Computed values

HISS run on HfTiZr4Si4 in P4/m finished: calculated band-gap energy = 0.00 eV
r2SCAN run on delta′-Ti2N in I41/amd finished: reflectivity at 589 nm = 53.76 %, RI at 589 nm = 3.168, imaginary part of the refractive index at 589 nm = 3.168, RI at 193 nm = 1.671, imaginary part of the refractive index at 193 nm = 1.851